We ran DFT-LDA on TeSe (#5) and found that its mean atomic volume is 27 Å3/atom.